Calculations on the band of the O-H stretch of weakly hydrogen-bonded OH bonded to Si (the higher in wavenumber of 2 such; 3 modes per cell) at the reacting site before the step O-H* + SiPh(OMe)3 → O-SiPh(OMe)2* + MeOH on Q³ α-cristobalite SiO2(101) surface (4.9 SiOH nm⁻²) (1.6 nm² supercell) with rev-vdW-DF2 (remark: not checked against measurements) yield an infrared intensity (per cell, field normal to the surface) of 8.3 km/mol.